Crystal & Space group & Theory & Margin for making hydrogen at pH 7 by HSE06 [eV] & Margin for making oxygen at pH 7 by HSE06 [eV] & Limiting margin for splitting neutral water by HSE06 at the most stable face [eV] \\
\hline
(11$\bar{1}$) HgCdO$_2$ surface & C2/m & band alignment (HSE06, as a correction to r2SCAN+rVV10) & 0.04 & 0.70 & 0.04 \\
(11$\bar{2}$0) GaAlSb$_2$ surface & R3m & band alignment (HSE06, as a correction to r2SCAN+rVV10) & 0.29 & -0.30 & -0.30 \\